A15 vanadium-gallium by r2SCAN meta-GGA → total magnetic moment per atom 0.00 μ_B/atom
rubidium thallium neptunium bromide (RbTlNpBr6) (space group P-31c) by r2SCAN+U → total magnetic moment per atom 0.33 μ_B/atom
barium calcium ruthenium oxide (BaCaRu2O8) (space group R-3) by r2SCAN meta-GGA → total magnetic moment per atom 0.00 μ_B/atom
barium scandium tungsten oxide (Ba2ScWO6) (space group R-3m) by r2SCAN+U → total magnetic moment per atom 0.00 μ_B/atom
thallium molybdenum fluoride (TlMoF4) (space group C2/c) by r2SCAN+U → total magnetic moment per atom 0.00 μ_B/atom
Fe2(C2O4)(HPO4)2·4H2O (space group P2_1/c) by r2SCAN+U+rVV10 → total magnetic moment per atom 0.00 μ_B/atom
HfFe3Zn9 (space group C2/m) by r2SCAN meta-GGA → total magnetic moment per atom 0.19 μ_B/atom
manganese vanadium fluoride (MnVF6) (space group P-1) by r2SCAN+U → total magnetic moment per atom 0.00 μ_B/atom
intermetallic Fe4Al (space group I4/m) by r2SCAN meta-GGA → total magnetic moment per atom 2.03 μ_B/atom
MnGeOS (space group Pbca) by r2SCAN meta-GGA → total magnetic moment per atom 0.00 μ_B/atom
Mn2Au8Zn (space group C2/m) by r2SCAN meta-GGA → total magnetic moment per atom 0.00 μ_B/atom
thallium manganese fluoride (TlMnF6) (space group P-1) by r2SCAN+U → total magnetic moment per atom 0.00 μ_B/atom